First-principles data

Formula & Space group & Theory & Result \\
\hline
Al$_{3}$Si$_{9}$O$_{3}$N$_{13}$ & P6$_{3}$/m, No. 176 & DFT (r2SCAN) & electronic permittivity by r2SCAN 3.74 \\
DyPd2Sn intermetallic & Fm-3m & DFT (r2SCAN) & density 10.71 g/cm³; energy above competing phases 18 meV/atom; states at Fermi level 0.46 per eV per atom \\
GeTe2 & I-42d & r²SCAN+rVV10 & volume 33.8 Å³/atom \\
CuMgInTe$_{3}$ & Cm, No. 8 & perturbation theory (r²SCAN) & electronic permittivity, as AMSET was given it 8.5 \\
LaGaN$_{2}$ & Pbca, No. 61 & DFT (r2SCAN) & volume 15.6 Å³/atom \\
Li$_{2}$LuYFe$_{2}$H$_{12}$ & P3m1, No. 156 & DFT (r2SCAN) & formation energy -0.50 eV/atom \\
TiNbAl2 & P4/mmm & DFT (PBEsol) & bulk modulus 139 GPa \\
La$_{5}$Pb$_{3}$Ge & P6$_{3}$/mcm, No. 193 & DFT (r2SCAN) & largest atomic moment 0.21 μB; magnetisation 0.00 T; size of the spin polarisation at Fermi level 0.00 %; lead of parallel spins over the best other order -9 meV per magnetic atom \\